Computed values

According to harmonic transition-state theory on r2SCAN+rVV10//rev-vdW-DF2, MoOCl4(ads) → MoOCl3(ads) + Cl(ads) on Mo(110) at an O precoverage of 10.7 nm⁻² (supercell area of 1.12 nm²) (remark: the same calculation in rev-vdW-DF2 missed its lab check on clean surfaces' barriers; the layer rearranges into a higher form than its reference, and a lower one may exist; a pose with a barely broken bond is lower; an adsorbed state may be short-lived; it may split as it lands; the layer has a lower arrangement that the search missed; the barrier may be far too high, as the path may not begin at the reactant's lowest pose; a lower path, on which other bonds change too, may exist; may be too fast, as any rise to the separated fragments isn't counted) has a log10 k_fwd (s⁻¹) at 200 °C of 4.4, a log10 k_fwd (s⁻¹) at 300 °C of 5.8 and a log10 k_fwd (s⁻¹) at 400 °C of 6.7. At the harmonic transition-state theory on r2SCAN+rVV10//rev-vdW-DF2 level, the reaction Ru(CH2CHCH2)(CH2CHCH)(cod)* → Ru(CH2CHCH2)(cod)* + CH2CHCH* on Ru(0001) (cod: 1,5-cyclooctadiene) (remark: the same calculation in rev-vdW-DF2 missed its lab check on barriers) shows a log10 k_fwd (s⁻¹) at 200 °C of 5.7, a log10 k_fwd (s⁻¹) at 300 °C of 7.2, a log10 k_fwd (s⁻¹) at 400 °C of 8.2 and a log10 kb (s⁻¹ per site, unit coverages) at 300 °C of 4.6. According to harmonic transition-state theory on RPBE//rev-vdW-DF2, the reaction MoO2Br* → MoOBr* + O* on Si-terminated hexagonal MoSi2(10-11) (remark: no saddle, as the path falls straight to the products) has a log10 k_fwd (s⁻¹) at 200 °C of 2.3, a log10 k_fwd (s⁻¹) at 300 °C of 4.1, a log10 k_fwd (s⁻¹) at 400 °C of 5.4 and a log10 kb (s⁻¹ per site, unit coverages) at 300 °C of 4.7. According to harmonic transition-state theory on rev-vdW-DF2, the CH3OH + Cl → CH3O + HCl reaction with all species adsorbed on Rh(111) (remark: this method missed its lab check on barriers; only an estimate, as no saddle converged) has a common logarithm of the rate constant of the forward reaction in s⁻¹ per site, at 200 °C and unit coverages of -1.6, a common logarithm of the rate constant of the forward reaction in s⁻¹ per site, at 300 °C and unit coverages of 1.0, a common logarithm of the rate constant of the forward reaction in s⁻¹ per site, at 400 °C and unit coverages of 2.8 and a log10 kb (s⁻¹ per site, unit coverages) at 300 °C of 10.4.